At the r²SCAN with HSE06's shift level, a-Ge0.16As0.15Sb0.18Te0.51 (remark: a learned potential made the glass; this method failed a lab check: Tauc gap, between like materials) shows a computed E_Tauc of 0.656 eV.
According to a learned potential, amorphous Ge39Se52.5S8.5 has a volumetric mass density of 4.170 g/cc, a number density n of 34.64 atoms/nm³ and a mean coordination number ⟨r⟩ of 2.778.
At the DFT-r2SCAN level, a-Sn0.5Ge0.28Zn0.22O1.78 (remark: a learned potential made the glass) shows a static relative permittivity ε_r of 12.4.
According to r²SCAN+rVV10, a-Hf0.66Al0.24Sc0.1O1.83 (remark: a learned potential made the glass) has a volumetric mass density of 7.804 g/cc, an E-modulus of 160 GPa, a ⟨CN_cation⟩ of 6.02, an avg. bond length of 2.054 Å and a ΔE_f of -3.63 eV per atom.
According to r²SCAN+rVV10, amorphous hafnium aluminum zirconium oxynitride (Al/(Hf+Al+Zr) = 0.37, Zr/(Hf+Al+Zr) = 0.2, N/(N+O) = 0.29) (remark: a learned potential made the glass) has a volumetric mass density of 6.834 g/cc, an E-modulus of 158 GPa, a ⟨CN_cation⟩ of 5.45, an avg. bond length of 2.044 Å and a ΔE_f of -2.92 eV per atom.
According to r²SCAN with HSE06's shift, a-Ga0.21As0.47Se0.1S0.22 (remark: a learned potential made the glass) has a real part of the refractive index at 1550 nm of 3.260.
At the DFT-r2SCAN level, amorphous Hf91Zr9 oxynitride with 35% N (remark: a learned potential made the glass) shows a static relative permittivity ε_r of 23.4.
According to r²SCAN+rVV10, a-B-N-Si (38 at.% N and 11 at.% Si, balance B, mass density 1.833 g cm⁻³) (remark: a learned potential made the glass) has an E-modulus of 112 GPa, an avg. bond length of 1.612 Å, a ΔE_f of -0.572 eV per atom and a pressure of -0.84 GPa.
According to r²SCAN+rVV10, a-Nb0.67Ta0.33O2.5 (remark: a learned potential made the glass) has a ⟨CN_cation⟩ of 5.57, an avg. bond length of 1.954 Å and a ΔE_f of -2.89 eV per atom.
At the DFT-r2SCAN level, amorphous Fe76P12Si12 (remark: a learned potential made the glass) shows a volumetric mass density of 6.954 g/cc, a mean coordination of 12.3, an avg. bond length of 2.561 Å and a ΔE_f of -0.121 eV per atom.
At the DFT-r2SCAN level, amorphous Al79Zr21 oxynitride with 25% N (remark: a learned potential made the glass) shows a static relative permittivity ε_r of 12.7.
According to DFT-r2SCAN, a-Ta0.32Ti0.07Te0.61O2.16 (remark: a learned potential made the glass) has a static relative permittivity ε_r of 21.2.
According to r²SCAN with HSE06's shift, amorphous Si67Ca33 oxynitride with 18% N (remark: a learned potential made the glass) has a computed E_Tauc of 5.68 eV and a real part of the refractive index at 633 nm of 1.678.
At the r²SCAN+rVV10 level, amorphous Si83Na12Ti5 oxide (remark: a learned potential made the glass) shows a volumetric mass density of 2.262 g/cc, an E-modulus of 58.1 GPa, a ⟨CN_cation⟩ of 4.19, an avg. bond length of 1.756 Å and a ΔE_f of -2.93 eV per atom.
At the r²SCAN with HSE06's shift level, a-Si0.3Sn0.27Ga0.23In0.2O1.78 (remark: a learned potential made the glass) shows a real part of the refractive index at 633 nm of 1.862.
According to r²SCAN with HSE06's shift, amorphous silicon aluminum oxynitride (Al/(Si+Al) = 0.33, N/(N+O) = 0.42) (remark: a learned potential made the glass) has a computed E_Tauc of 5.06 eV and a real part of the refractive index at 633 nm of 1.768.
At the DFT-r2SCAN level, a-Si0.36As0.28Se0.36 (remark: a learned potential made the glass) shows a static relative permittivity ε_r of 8.78.
At the r²SCAN+rVV10 level, a-Hf0.54La0.32Ti0.14O1.84 (remark: a learned potential made the glass) shows a volumetric mass density of 7.452 g/cc, an E-modulus of 107 GPa, a ⟨CN_cation⟩ of 6.31, an avg. bond length of 2.213 Å and a ΔE_f of -3.71 eV per atom.
According to r²SCAN+rVV10, amorphous Al48Si35La17 oxide (remark: a learned potential made the glass) has a volumetric mass density of 3.475 g/cc, an E-modulus of 90.8 GPa, a ⟨CN_cation⟩ of 4.67, an avg. bond length of 1.917 Å and a ΔE_f of -3.23 eV per atom.
According to DFT-r2SCAN, a-Hf0.78Ti0.17Al0.05O1.97 (remark: a learned potential made the glass) has a static relative permittivity ε_r of 21.0.
At the r²SCAN+rVV10 level, a-Ge0.29Al0.21Te0.5O1.9 (remark: a learned potential made the glass) shows a volumetric mass density of 4.689 g/cc, an E-modulus of 51.7 GPa, a ⟨CN_cation⟩ of 4.16, an avg. bond length of 1.852 Å and a ΔE_f of -1.67 eV per atom.
According to r²SCAN+rVV10, amorphous Sb47Ge15Te38 (remark: a learned potential made the glass) has a volumetric mass density of 5.920 g/cc, an E-modulus of 28.5 GPa, a mean coordination of 2.93, an avg. bond length of 2.836 Å and a ΔE_f of 0.0675 eV per atom.
According to r²SCAN+rVV10, a-In0.7Ga0.17Sn0.13Ox (remark: a learned potential made the glass) has a volumetric mass density of 6.622 g/cc, an E-modulus of 118 GPa, a ⟨CN_cation⟩ of 5.55, an avg. bond length of 2.112 Å and a ΔE_f of -1.83 eV per atom.
According to DFT-r2SCAN, amorphous yttrium hafnium aluminum oxynitride (Hf/(Y+Hf+Al) = 0.37, Al/(Y+Hf+Al) = 0.16, N/(N+O) = 0.35) (remark: a learned potential made the glass) has a static relative permittivity ε_r of 20.2.